Calculated properties

1. Pt in Fm-3m, Nb substituting for Pt, 6.25% Nb: MS1 DOS within ~0.4 eV of E$_F$ 1.112 states/eV per atom
2. HfRh$_6$Al$_5$ in #12, neutral Al vacancy (site 2 of 3), cell size N$_{atoms}$ = 36: HSE DOS within ~0.4 eV of E$_F$ 0.204 states/eV per atom